Computed values

Q: What does DFT (LDA) give for a (110) surface slab of SnPd2Hf (t ≈ 9 Å, outermost Hf atoms replaced with Zr)?
A: The E_vac − E_F is 4.3 eV.